First-principles data

| crystal | case | theory | remark | result |
|---|---|---|---|---|
| Hf0.5Zr0.5O2 (polar orthorhombic Pca2₁) doped with La on 6.25% of the cation sublattice and charge-balanced by vacancies on 1.56% of O sites | (111) film, 0% biaxial strain, Hf15Zr15La2O63 SQS cell, homogeneous polarization switching with polar and spacer layers interchanged | DFT (LDA) | not checked against measurements | ΔE between final and initial polarization states, E_final − E_initial, with dopants kept on their original sites 29.4 meV per formula unit; P_s along c (ΔP/2) 49.3 μC/cm² |
| polar orthorhombic (Pca21) HfO2 with Al on 12.5% of the cation sites and compensating vacancies on 3.12% of the O sites, with the dopants filling adjacent cation planes in turn, normal to the polar phase's b axis | uniform switching with interconversion of polar and spacer layers, Hf28Al4O62 supercell, no external stress | DFT-r2SCAN | not checked against measurements; includes an atom's hop to another site | ΔE between final and initial polarization states, E_final − E_initial, with dopants kept on their original sites -0.1 meV per formula unit; P_s along c (ΔP/2) 50.6 μC/cm² |
| polar orthorhombic (Pca21) Hf0.5Zr0.5O2 with Y on 6.25% of the cation sites, Sc on 6.25% of the cation sites and compensating vacancies on 3.12% of the O sites | stress-free, one quasi-random Hf14Zr14Y2Sc2O62 cell, uniform polarization reversal through the tetragonal structure | DFT-PBEsol | not checked against measurements; the polar phase is strongly distorted | ΔE between final and initial polarization states, E_final − E_initial, with dopants kept on their original sites 13.3 meV per formula unit; P_s along c (ΔP/2) 36.9 μC/cm² |
| Hf0.5Zr0.5O2 (polar orthorhombic Pca2₁) doped with Zn on 3.12% of the cation sublattice and charge-balanced by vacancies on 1.56% of O sites | mechanically free, single SQS configuration Zr16Hf15ZnO63, uniform polarization flip, spacer layers turn polar and polar layers turn into spacers | DFT-PBEsol | not checked against measurements | ΔE between final and initial polarization states, E_final − E_initial, with dopants kept on their original sites 17.9 meV per formula unit; P_s along c (ΔP/2) 50.8 μC/cm² |
| polar orthorhombic (Pca21) ZrO2 with Sc on 3.12% of the cation sites and F on 1.56% of the anion sites | stress-free, one quasi-random Zr31ScO63F cell, uniform polarization reversal with the polar and spacer layers swapping roles | DFT-PBEsol | not checked against measurements | ΔE between final and initial polarization states, E_final − E_initial, with dopants kept on their original sites 16.6 meV per formula unit; P_s along c (ΔP/2) 53.3 μC/cm² |
| polar orthorhombic (Pca21) ZrO2 with Ga on 6.25% of the cation sites and Ta on 6.25% of the cation sites | mechanically free, single SQS configuration Zr28Ga2Ta2O64, uniform polarization flip, spacer layers turn polar and polar layers turn into spacers | DFT-PBEsol | not checked against measurements | ΔE between final and initial polarization states, E_final − E_initial, with dopants kept on their original sites 8.1 meV per formula unit; P_s along c (ΔP/2) 49.3 μC/cm² |
| Ce-doped polar orthorhombic ZrO2 (Pca2₁) with Ce on 6.25% of cation sites | film orientation (111), biaxial strain -2%, one Zr30Ce2O64 SQS, switching path: uniform, via tetragonal | DFT-r2SCAN | not checked against measurements | ΔE between final and initial polarization states, E_final − E_initial, with dopants kept on their original sites 7.7 meV per formula unit; P_s along c (ΔP/2) 52.8 μC/cm² |
| Si-doped polar orthorhombic HfO2 (Pca2₁) with Si on 3.12% of cation sites | 0 GPa, one Hf31SiO64 quasirandom supercell, spatially uniform +P to −P switching, tetragonal pathway | DFT-r2SCAN | not checked against measurements | ΔE between final and initial polarization states, E_final − E_initial, with dopants kept on their original sites 0.2 meV per formula unit; P_s along c (ΔP/2) 46.4 μC/cm² |
| polar Pca2₁ phase of ZrO2 with 3.12 cat.% Nb and N on 1.56% of anion sites | mechanically free, single SQS configuration Zr31NbO63N, uniform polarization flip, spacer layers turn polar and polar layers turn into spacers | r2SCAN+rVV10 | not checked against measurements | ΔE between final and initial polarization states, E_final − E_initial, with dopants kept on their original sites 1.7 meV per formula unit; P_s along c (ΔP/2) 54.1 μC/cm² |
| HfO2 (polar orthorhombic Pca2₁) doped with Cd on 3.12% of the cation sublattice and charge-balanced by vacancies on 1.56% of O sites | mechanically free, single SQS configuration Hf31CdO63, uniform polarization flip, spacer layers turn polar and polar layers turn into spacers | DFT-PBEsol | not checked against measurements | ΔE between final and initial polarization states, E_final − E_initial, with dopants kept on their original sites 15.7 meV per formula unit; P_s along c (ΔP/2) 51.5 μC/cm² |
| Al,Ge-codoped polar orthorhombic (Pca2_1) Hf0.5Zr0.5O2 with Al on 12.5% and Ge on 6.25% of the cation sites and compensating vacancies on 3.12% of the O sites | mechanically free, single SQS configuration Hf13Zr13Al4Ge2O62, uniform polarization flip, spacer layers turn polar and polar layers turn into spacers | DFT-PBEsol | not checked against measurements; the polar phase is strongly distorted | ΔE between final and initial polarization states, E_final − E_initial, with dopants kept on their original sites -20.6 meV per formula unit; P_s along c (ΔP/2) 35.8 μC/cm² |
| Ce-doped polar orthorhombic Hf0.5Zr0.5O2 (Pca2₁) with Ce on 9.38% of cation sites | mechanically free, single SQS configuration Zr15Hf14Ce3O64, uniform polarization flip, spacer layers turn polar and polar layers turn into spacers | DFT-r2SCAN | not checked against measurements | ΔE between final and initial polarization states, E_final − E_initial, with dopants kept on their original sites 0.0 meV per formula unit; P_s along c (ΔP/2) 47.6 μC/cm² |
| La,Ge-codoped polar orthorhombic (Pca2_1) ZrO2 with La on 6.25% and Ge on 3.12% of the cation sites and compensating vacancies on 1.56% of the O sites | 0 GPa, one Zr29La2GeO63 quasirandom supercell, spatially uniform +P to −P switching, tetragonal pathway | r2SCAN+rVV10 | not checked against measurements | ΔE between final and initial polarization states, E_final − E_initial, with dopants kept on their original sites 19.1 meV per formula unit; P_s along c (ΔP/2) 42.1 μC/cm² |
| Y,Gd-codoped polar orthorhombic (Pca2_1) HfO2 with Y on 3.12% and Gd on 3.12% of the cation sites and compensating vacancies on 1.56% of the O sites | mechanically free, single SQS configuration Hf30YGdO63, uniform polarization flip, spacer layers turn polar and polar layers turn into spacers | r2SCAN+rVV10 | not checked against measurements | ΔE between final and initial polarization states, E_final − E_initial, with dopants kept on their original sites 16.9 meV per formula unit; P_s along c (ΔP/2) 49.0 μC/cm² |
| Hf0.5Zr0.5O2 (polar orthorhombic Pca2₁) doped with Gd on 6.25% of the cation sublattice and charge-balanced by vacancies on 1.56% of O sites | (001) film, 0% biaxial strain, Hf15Zr15Gd2O63 SQS cell, homogeneous polarization switching with polar and spacer layers interchanged | DFT-r2SCAN | not checked against measurements | ΔE between final and initial polarization states, E_final − E_initial, with dopants kept on their original sites 18.3 meV per formula unit; P_s along c (ΔP/2) 46.2 μC/cm² |
| polar orthorhombic (Pca21) HfO2 with Mg on 6.25% of the cation sites and compensating vacancies on 3.12% of the O sites | stress-free, one quasi-random Hf30Mg2O62 cell, uniform polarization reversal with the polar and spacer layers swapping roles | DFT-PBEsol | not checked against measurements | ΔE between final and initial polarization states, E_final − E_initial, with dopants kept on their original sites 36.2 meV per formula unit; P_s along c (ΔP/2) 46.7 μC/cm² |
| HfO2 (polar orthorhombic Pca2₁) doped with Ni on 9.38% of the cation sublattice and charge-balanced by vacancies on 4.69% of O sites | 0 GPa, one Hf29Ni3O61 quasirandom supercell, spatially uniform +P to −P switching, tetragonal pathway | DFT-PBEsol | not checked against measurements; an electronic state is unsure | ΔE between final and initial polarization states, E_final − E_initial, with dopants kept on their original sites 23.7 meV per formula unit |
| polar orthorhombic (Pca21) Hf0.5Zr0.5O2 with Ga on 12.5% of the cation sites and Nb on 12.5% of the cation sites | stress-free, one quasi-random Hf12Zr12Ga4Nb4O64 cell, uniform polarization reversal with the polar and spacer layers swapping roles | DFT-PBEsol | not checked against measurements | ΔE between final and initial polarization states, E_final − E_initial, with dopants kept on their original sites 11.6 meV per formula unit; P_s along c (ΔP/2) 43.9 μC/cm² |
| polar orthorhombic (Pca21) HfO2 with Ce on 6.25% of the cation sites | (111) film at 0% biaxial strain, one quasi-random Hf30Ce2O64 cell, uniform polarization reversal with the polar and spacer layers swapping roles | DFT-r2SCAN | not checked against measurements | ΔE between final and initial polarization states, E_final − E_initial, with dopants kept on their original sites 0.0 meV per formula unit; P_s along c (ΔP/2) 49.4 μC/cm² |
| HfO2 (polar orthorhombic Pca2₁) doped with Nd on 6.25% of the cation sublattice and charge-balanced by vacancies on 1.56% of O sites | mechanically free, single SQS configuration Hf30Nd2O63, uniform polarization flip, spacer layers turn polar and polar layers turn into spacers | DFT-PBEsol | not checked against measurements | ΔE between final and initial polarization states, E_final − E_initial, with dopants kept on their original sites 22.7 meV per formula unit; P_s along c (ΔP/2) 48.1 μC/cm² |
| polar Pca2₁ phase of ZrO2 with 3.12 cat.% Ga and F on 1.56% of anion sites | mechanically free, single SQS configuration Zr31GaO63F, uniform polarization flip, spacer layers turn polar and polar layers turn into spacers | DFT-r2SCAN | not checked against measurements | ΔE between final and initial polarization states, E_final − E_initial, with dopants kept on their original sites 15.2 meV per formula unit; P_s along c (ΔP/2) 47.8 μC/cm² |
| polar Pca2₁ phase of Hf0.5Zr0.5O2 with 3.12 cat.% Al and F on 1.56% of anion sites | mechanically free, single SQS configuration Zr16Hf15AlO63F, uniform polarization flip, spacer layers turn polar and polar layers turn into spacers | r2SCAN+rVV10 | not checked against measurements | ΔE between final and initial polarization states, E_final − E_initial, with dopants kept on their original sites 15.3 meV per formula unit; P_s along c (ΔP/2) 49.6 μC/cm² |
| polar orthorhombic (Pca21) HfO2 with Gd on 12.5% of the cation sites and Ta on 12.5% of the cation sites | mechanically free, single SQS configuration Hf24Gd4Ta4O64, uniform polarization flip, spacer layers turn polar and polar layers turn into spacers | DFT-r2SCAN | not checked against measurements | ΔE between final and initial polarization states, E_final − E_initial, with dopants kept on their original sites -9.8 meV per formula unit; P_s along c (ΔP/2) 50.0 μC/cm² |
| Ti-doped polar orthorhombic Hf0.5Zr0.5O2 (Pca2₁) with Ti on 6.25% of cation sites | (111) film, +3% biaxial strain, Hf15Zr15Ti2O64 SQS cell, homogeneous polarization switching with polar and spacer layers interchanged | DFT (LDA) | not checked against measurements | ΔE between final and initial polarization states, E_final − E_initial, with dopants kept on their original sites 0.0 meV per formula unit; P_s along c (ΔP/2) 44.4 μC/cm² |